Computed values

Yttrium incorporated on the hafnium sublattice complexed with carbon incorporated on the oxygen sublattice in monoclinic HfO2 [P21/c] (charge +3, at a 3-fold site of O, C1 symmetry) was studied in r²SCAN, where its mean distance from C to 2 O neighbours (for the defect's C) equals 1.290 Å and its net spin moment equals 0 μB.